{"formula": "B2 Ir3 Yb1", "sg": "No. 191", "xc": "DFT-r2SCAN", "ε2^inter(3 eV)": 16, "ε2^inter(5 eV)": 9.0}
{"formula": "ordered Ba0.5Ca0.5MgSn", "sg": "No. 164", "xc": "DFT-r2SCAN", "ε2^inter(3 eV)": 16, "ε2^inter(5 eV)": 5.0}